First-principles data

Calculations on the reaction [C6H6N]* + InMe3 → Me* + [C6H6N]InMe2 (InMe3 = trimethylindium) at a full inhibitor layer of aniline (bound by aniline + OH* → C6H6N* + H2O; 4.2 per nm²) on amorphous HfO2 with 6.7 OH per nm² (1.19 nm² cell, gas at 10 Pa) with transition-state theory on HSE06-D3(BJ)//r2SCAN+rVV10 (remark: not checked against measurements; one patch of a glass that a learned potential made; with estimated vibrations) yield a log10 of the rate constant of the reaction from the adsorbed state in s⁻¹ (250 °C) of -8.3.